## LaTlOSe2 (Aem2, No. 39)
SevenNet-0+D3(BJ) (machine-learned potential) results
remark: without LO-TO splitting
top optical phonon: 412 cm⁻¹

## Mo2RhAl (Pmmm, No. 47)
GGA-PBEsol results
remark: without LO-TO splitting
top optical phonon: 348 cm⁻¹

## ordered Cd0.8Zn0.2S0.2Te0.8 (R3m, No. 160)
PET-OMAD-S (machine-learned potential) results
remark: without LO-TO splitting
top optical phonon: 267 cm⁻¹

## TaWSi2C4 (P3m1, No. 156)
PET-OMAD-S (machine-learned potential) results
remark: without LO-TO splitting
top optical phonon: 782 cm⁻¹

## Ta2WVC4 (Pmm2, No. 25)
GGA-PBEsol results
remark: without LO-TO splitting
top optical phonon: 732 cm⁻¹

## MgZn2Se3 (Imm2, No. 44)
r²SCAN results
remark: without LO-TO splitting
top optical phonon: 296 cm⁻¹

## Mg4Sc4ZnNi (Cmmm, No. 65)
GGA-PBEsol results
remark: without LO-TO splitting
top optical phonon: 255 cm⁻¹

## Ir5Pt3 (P4/mmm, No. 123), at p = 2.5 GPa
PET-MAD-S 1.6 (machine-learned potential) results
remark: without LO-TO splitting
top optical phonon: 205 cm⁻¹